Calculated properties

r²SCAN gives ordered Sr0.5Ca0.5O (No. 166) a VB1–VB2 splitting of 0.00 eV. r²SCAN predicts that SrMgP2O7 (No. 14) has a VB1–VB2 splitting of 0.00 eV. r2SCAN+rVV10 predicts that Zn2Sn2Sb3As (No. 5) has a VB1–VB2 splitting of 0.01 eV. r²SCAN gives ordered Cs0.5K0.5H2 (No. 1) a VB1–VB2 splitting of 0.20 eV. r²SCAN predicts that CaO2 (No. 15) has a VB1–VB2 splitting of 0.51 eV. r²SCAN predicts that Rb4CaZn3F12 (Im-3m) has a VB1–VB2 splitting of 0.33 eV. r²SCAN predicts that CaCu2SiSe4 (No. 121) has a VB1–VB2 splitting of 0.39 eV. r2SCAN+rVV10 predicts that C5H16CrN2O4 (No. 2) has a VB1–VB2 splitting of 0.00 eV. r²SCAN gives Na4MoO2N2 (No. 2) a VB1–VB2 splitting of 0.00 eV. r²SCAN predicts that TiMnCoSi (F-43m) has a VB1–VB2 splitting of 0.00 eV. r²SCAN gives CaSi6N8 (No. 44) a VB1–VB2 splitting of 0.42 eV. r²SCAN predicts that Sr5CaO6 (C2/m) has a VB1–VB2 splitting of 0.00 eV. r2SCAN+rVV10 predicts that KCaAsS4 (No. 11) has a VB1–VB2 splitting of 0.02 eV. r²SCAN predicts that MgInRhO4 (No. 91) has a VB1–VB2 splitting of 0.00 eV. r²SCAN gives Ba2CuScO4 (P4/mmm) a VB1–VB2 splitting of 0.00 eV. r²SCAN predicts that KAlP2S7 (No. 5) has a VB1–VB2 splitting of 0.11 eV.